## BH3(ads) on clean Mo(110), coverage 0.89 per nm², intact
rev-vdW-DF2 results
minimum B-Mo distance between adsorbate B and surface Mo: 2.29 angstrom